DFT results

[DFT (LDA)] Zn4SSeTe2 [R3m], Cl dopant on a Se site (site 2 of 2), 1 in 6 (remark: doubtful: it includes the strain energy of another functional's geometry): substitution energy = 0.90 eV